Rh₂Ti (P6₃/mmc)
functional: DFT-LDA
formation energy: -0.70 eV/atom